First-principles data

r2SCAN gives the (331) surface of NiSi2 (space group Fm-3m) (no spin) a surface energy σ of 1.24 J/m2.
r2SCAN+rVV10 predicts that the (0 0 1) surface of trifluorosulfonium tetrafluoroborate (space group I-42m, #121) has a surface energy σ of 0.08 J/m2.
r2SCAN+rVV10 gives the (2 1 1) surface of In3Br4 (space group Pm-3m, #221) (remark: perhaps lowered by a distortion) a surface energy σ of 0.07 J/m2.
PBEsol gives the (211) surface of W2ReTc (space group Fm-3m) a surface energy σ of 3.32 J/m2.
r2SCAN predicts that the (110) surface of Cs3AsTe4 (space group Pnma) has a surface energy σ of 0.17 J/m2.
r2SCAN+rVV10 gives the (10-17) surface of BaCaPH (space group R3m, #160) a surface energy σ of 0.49 J/m2.
r2SCAN predicts that the (10-11) surface of La7Pt3 (space group P63mc, #186) has a surface energy σ of 0.91 J/m2.
r2SCAN predicts that the (0 1 0) surface of nickel(II) chromate (space group Cmcm, #63) has a surface energy σ of 0.77 J/m2.
r2SCAN gives the (1 1 1) surface of half-Heusler ScAuSn (remark: may be polar) a surface energy σ of 1.35 J/m2.
r2SCAN gives the (1 1 1) surface of Ra2TiSnO6 (space group Fm-3m, #225) a surface energy σ of 1.72 J/m2.
r2SCAN+rVV10 gives the (1 1 -2) surface of LiCdBS3 (space group Cc, #9) a surface energy σ of 0.53 J/m2.
r2SCAN gives the (1 0 0) surface of Pd2Ga2O7 (space group C2/m, #12) a surface energy σ of 0.47 J/m2.
r2SCAN gives the (1 0 0) surface of Cs4PrDy2BiSeS7 (space group Cm, #8) a surface energy σ of 0.32 J/m2.
r2SCAN predicts that the (2 1 1) surface of Ra2Pb (space group Fm-3m, #225) (remark: perhaps lowered by a distortion) has a surface energy σ of 0.45 J/m2.
PBEsol predicts that the (1 1 -3) surface of ScHfB4 (space group C2/m, #12) has a surface energy σ of 3.05 J/m2.
r2SCAN predicts that the (0 1 0) surface of Nb19Ge5 (space group Pmmm, #47) has a surface energy σ of 2.24 J/m2.
r2SCAN gives the (3 1 1) surface of V6IrSi (space group F4132, #210) a surface energy σ of 3.02 J/m2.
r2SCAN predicts that the (10-17) surface of AgScSe2 (space group R-3m, #166) has a surface energy σ of 0.39 J/m2.
r2SCAN gives the (11-20) surface of NiAs-type platinum monobismuthide (space group P63/mmc, #194) a surface energy σ of 0.68 J/m2.
r2SCAN gives the (1 5 1) surface of Ta5W4B2 (space group Cmmm, #65) a surface energy σ of 3.51 J/m2.
r2SCAN+rVV10 predicts that the (1 0 0) surface of LaZnSb2 (space group P21/c, #14) (remark: perhaps lowered by a distortion) has a surface energy σ of 0.72 J/m2.
r2SCAN gives the (01-12) surface of AgScO2 (space group R-3m) (remark: perhaps lowered by a distortion) a surface energy σ of 0.74 J/m2.
r2SCAN+rVV10 gives the (1 0 2) surface of defect chalcopyrite zinc gallium telluride a surface energy σ of 0.52 J/m2.
r2SCAN predicts that the (1 1 0) surface of ZrNb13N (space group P4/mmm, #123) has a surface energy σ of 2.20 J/m2.
r2SCAN+rVV10 predicts that the (1 1 0) surface of BiPtSe (space group P213, #198) has a surface energy σ of 0.82 J/m2.
r2SCAN predicts that the (0 0 1) surface of Cu11Zn3GeS15 (space group Cm, #8) has a surface energy σ of 0.32 J/m2.
r2SCAN+rVV10 predicts that the (211) surface of HgCd2 (space group I4/mmm) has a surface energy σ of 0.71 J/m2.
r2SCAN+rVV10 predicts that the (01-18) surface of GeSb2PTeI3 (space group R3m) has a surface energy σ of 0.31 J/m2.
r2SCAN gives the (1 1 1) surface of Ta4ZnGaC (space group F-43m, #216) a surface energy σ of 2.31 J/m2.
r2SCAN+rVV10 predicts that the (110) surface of Ba2HgTaO6 (space group Fm-3m) has a surface energy σ of 1.03 J/m2.
r2SCAN gives the (1 0 0) surface of lead bromide fluoride (space group Pnma, #62) a surface energy σ of 0.25 J/m2.
r2SCAN+rVV10 gives the (1 0 1) surface of Zn4In2Te5 (space group I41/amd, #141) a surface energy σ of 0.36 J/m2.